compound, space group, case, functional, remark, E_vac − E_VBM [eV]
monoclinic AgCdInS₃, Cm, "(010)-oriented surface, outermost layer AgCdInS₃, subsurface AgCdInS₃, from the bulk band edges", r²SCAN+rVV10, -, 5.64
monoclinic ordered CuAlSe₀.₅S₁.₅, C2, "(110)-oriented surface, outermost layer S, subsurface Al, from the bulk band edges", r2SCAN meta-GGA, -, 5.47
rhombohedral In₆IrO₁₂, R-3, "(21-34)-oriented surface, outermost layer O, subsurface In₆IrO₁₀, from the bulk band edges", r2SCAN meta-GGA, -, 6.31
orthorhombic CsCoCl₃·2H₂O, Pcca, "(100)-oriented surface, outermost layer CsCl, subsurface H, from the bulk band edges", r²SCAN+U, -, 6.11
MgAgAs-type ErPtSb, -, "(100)-oriented surface, outermost layer ErSb, subsurface Pt, from the bulk band edges", r2SCAN meta-GGA, 4f levels left out, 3.48
K2NiF4-type barium orthostannate, -, "(001)-oriented surface, outermost layer O, subsurface Ba, from the bulk band edges", HSE06 hybrid DFT, -, 4.73
litidionite (KNaCuSi₄O₁₀), -, "(01-1)-oriented surface, outermost layer a half-occupied layer of O, subsurface Si, O, a half-occupied layer of O and O, from the bulk band edges", r2SCAN meta-GGA, -, 5.96
ivsite (Na₃(HSO₄)(SO₄)), -, "(010)-oriented surface, outermost layer a half-occupied layer of Na, subsurface O, from the bulk band edges", r2SCAN meta-GGA, -, 6.29
CuMgO2, Cmme, "(221) surface, ending in half a plane of O over half a plane of Cu, half a plane of O and Mg2O2, from the bulk band edges", r2SCAN meta-GGA, -, 4.89
BaFeTeO6, C2, "(001) surface, ending in half a plane of Ba over O, from the bulk band edges", r2SCAN meta-GGA, -, 3.28
monoclinic In₂V₂O₇, Cm, "(110)-oriented surface, outermost layer O, subsurface V, from the bulk band edges", HSE06 hybrid DFT, -, 6.21
HfNbO4, I41md, "(110) surface, ending in 2 O over HfNb, from the bulk band edges", HSE06 hybrid DFT, -, 5.42